Computed values

According to r²SCAN+rVV10, the reaction O-HfCl3* + tBuOH → O-HfCl2(OtBu)* + HCl (co-reactant's ligand exchange; following O-H* + HfCl4 → O-HfCl3* + HCl; the grafted Hf is bonded to one O and one OH of the surface) on hydroxylated α-cristobalite SiO2(101) with 4.9 single silanols per nm² (1.63 nm² surface cell) has a d(H–Cl) at the TS (bond formed) of 1.67 Å, a d(Hf–O) at the TS (bond formed) of 2.05 Å, a TS bond length of the O–H bond that is cleaved of 1.10 Å, a TS bond length of the Hf–Cl bond that is cleaved of 3.64 Å and a lower limit of the transition-state imaginary frequency of 49 cm^-1.
At the rev-vdW-DF2 level, formation of cyclo[CH2CH2CH2CH2CH2CH2CH2CH]* and H* from cyclo[CH2CH2CH2CH2CH2CH2CH2CH2]* on the Ir(111) facet shows a carbon-hydrogen distance in the activated complex (bond being broken) of 1.60 Å, an imaginary frequency of the transition state (magnitude, rigid slab) of 761 cm^-1, a net Bader charge of the adsorbate at the transition state of 0.12 e and a ΔE_ZPE‡ for the forward reaction of -0.14 eV.
According to PBEsol ΔSCF on r²SCAN geometries, F(i)-Zn(Si) in diamond cubic Si (space group Fd-3m) (charge -1, atom: F with 1 Si at 1.63 Å and 1 Zn at 2.06 Å, part of the defect) (remark: such values missed their lab check, which had only other elements; one k-point can split like atoms by about 0.3 eV) has a F 1s BE shift referenced to the F_i defect with charge +1 of -2.16 eV.
At the PBE0-D3(BJ)//ωB97X-D3(BJ) level, gaseous PtBr2 (name: platinum dibromide) (remark: not checked against measurements; a ground state's spin is unsure) shows an IP_ad of 10.02 eV.
According to B2GP-PLYP-D3(BJ)//ωB97X-D3(BJ), the gas-phase dissociative electron attachment e⁻ + Te(NMe2)(OH) → Te(NMe2)⁻ + OH (remark: not checked against measurements) has a 0 K thermochemical threshold energy of 1.13 eV.
At the DFT-LDA level, wurtzite GaN with Y on 50% of the cation sites (stress-free, one quasi-random Ga24Y24N48 cell, uniform polarization reversal through the layered hexagonal structure) shows a spontaneous polarisation along c, taken as half the switched charge of 83.9 μC/cm².
At the r²SCAN+rVV10 level, the reaction [C6H3N3]H* + RuO4 → [C6H3N3]ORuO2(OH)* at a full inhibitor layer of benzotriazole (bound by benzotriazole + NH2* → C6H4N3* + NH3; 3.4 per nm²), less one molecule per cell, on amorphous Si3N4 with 4.3×10¹⁴ cm⁻² NH2 and 4.3×10¹⁴ cm⁻² NH (1.16 nm² supercell) (remark: one patch of a glass that a learned potential made; the slab has a lower form) shows a r‡(H–O) for the reacting atoms of 1.56 Å, a r‡(C–O) for the reacting atoms of 1.76 Å and a r‡(C–H) for the reacting atoms of 1.16 Å.
According to PBEsol + Landauer transport, Al at the Σ13 (431) symmetric tilt boundary with a [-111] tilt axis in bcc molybdenum (substitutional (Mo replaced), solute loading 3.95 atoms per nm²) (remark: the same calculation in r2SCAN missed its lab check on pure metals' clean boundaries; may not be converged) has an impurity-induced excess boundary resistance (resistance × area) of 0.269 fΩ m², a resistance–area product (RA) of 1.04 fΩ m², a mean electron reflection probability of 56.0 % and a Landauer conductance per unit cross-sectional area of 0.5387 ×10¹⁵ S/m².
According to transition-state theory on r²SCAN+rVV10, bis(ethylcyclopentadienyl)ruthenium adsorbed on TiN(111) capped with a complete NH layer in place of the next N layer (0.93 nm² supercell) (remark: not checked against measurements) has an Arrhenius parameter E_a of molecular desorption at 250 °C of 0.91 eV, a log10 of the pre-exponential for desorption of the adsorbed molecule without reaction, in s⁻¹, at 250 °C of 17.5, a log10 of the rate constant for non-dissociative desorption in s⁻¹ at 150 °C of 6.6, a log10 of the rate constant for non-dissociative desorption in s⁻¹ at 250 °C of 8.7, a log10 of the rate constant for non-dissociative desorption in s⁻¹ at 350 °C of 10.1 and a log10 of the rate constant for non-dissociative desorption in s⁻¹ at 450 °C of 11.1.
At the r²SCAN + defect scattering theory level, the point defect Zr(Al) in Al (space group Fm-3m) shows a specific residual resistivity (dilute limit) of 6.67 μΩ cm per at.%.
According to DD-PBE0, a single O2 molecule in an interstitial position in low-density (5.53 g/cm³) amorphous InGaZnO4 (cavity-adjacent position occupied in the 0 charge state by spin-triplet O2, both O atoms uncoordinated by metal, ε_F at the CBM, chemical potential taken from O2 gas) (remark: a learned potential made the glass; not checked against measurements, and a related check on crystals missed; without dispersion; one site in one model) has a formation energy at charge 0 of 0.24 eV, a formation energy at charge -1 of -0.37 eV and a formation energy at charge -2 of -0.62 eV.
According to r²SCAN+rVV10, Mg adatom on freestanding h-BN (monolayer) with a four-atom pore, made by removing one N and its three neighbours, with all 6 rim atoms replaced by O (in its adsorbed configuration) (remark: this method missed its lab check) has a distance from the sheet's mid-plane of 2.48 Å.
According to r2SCAN meta-GGA, an In atom (bonded to 6 O; 3.84 Å from the defect) at an O vacancy holding one H (charge +1; as H on metal; the missing O was bonded to 2 In, 1 Ga and 1 Zn; nearest metals Ga at 2.0 Å, Zn at 2.2 Å, In at 2.4 Å, In at 2.6 Å and In at 2.8 Å) in amorphous InGaZnO_x (In/Ga/Zn molar ratio 4/1/1) (remark: not checked against measurements; a learned potential made the glass; without the cell's charged background, about 0.2 eV higher per unit of positive charge; with the core hole its sign may differ) has an initial-state In 1s binding energy relative to the average for indium in the defect-free film of 0.33 eV and an initial-state In 1s core-level shift (CLS) from the same atom's binding energy in the pristine structure of 0.04 eV.
At the ωB97M(2) with measured sublimation enthalpies level, the reaction Rh(acac)3(g) + 1/2 (CH3)3CNH2(g) → Rh(s) + 3 Hacac(g) + 1/2 CH3CCH(g) + 1/2 HCN(g) (Hacac: acetylacetone (enol), acac: acetylacetonate) (remark: the same calculation in ωB97M-V missed its lab check) shows a heat of reaction at 298 K (ΔH) of 1.72 eV.
According to r²SCAN+rVV10 on rescaled rev-vdW-DF2 geometries, the Ge_Mo defect 3.1 Å beneath the Si-terminated surface of tetragonal MoSi2(112) (remark: the same calculation in rev-vdW-DF2 missed its lab check on pure metals) has a formation energy of substitutional Ge on the Mo site (referenced to the elemental solids) of 4.39 eV and a ΔE_seg (this site minus the equivalent site at 5.0 Å depth) of -0.67 eV.
According to r2SCAN meta-GGA, (010) face of MnP-type PdSi with an isolated O adatom in each surface cell (137 Å² surface supercell) has a mean interatomic distance of bonded Si–O pairs linking added atoms and substrate of 1.70 Å.